Computed values

Within r²SCAN+rVV10, C2HCsN8 (space group Pc) is found to have a mean Bader basin volume (Cs) of 35.4 Å³, a mean Bader basin volume (C) of 6.7 Å³, a mean Bader basin volume (N) of 13.6 Å³ and a mean Bader basin volume (H) of 1.9 Å³. GaMn4GeC2 (space group P-6m2) was studied in r2SCAN, where its states at the Fermi level per eV per atom of its element (Mn 3d) equals 0.41, its states at the Fermi level per eV per atom of its element (Ga 4s) equals 0.014, its states at the Fermi level per eV per atom of its element (Ga 4p) equals 0.15, its states at the Fermi level per eV per atom of its element (Ge 4s) equals 0.018, its states at the Fermi level per eV per atom of its element (Ge 4p) equals 0.12 and its states at the Fermi level per eV per atom of its element (C 2p) equals 0.046.